HSE06 predicts that zircon-type dysprosium arsenate (remark: 4f levels left out) has a calculated energy band gap of 6.05 eV. TASK gives MgZn7O8 [P3m1] a calculated energy band gap of 2.43 eV. HSE06 gives Bi$_2$MgMnO$_6$ [P2$_1$/c] a calculated energy band gap of 2.46 eV. r2SCAN+U gives Ra$_2$VO$_4$ [I4/mmm] a calculated energy band gap of 1.37 eV.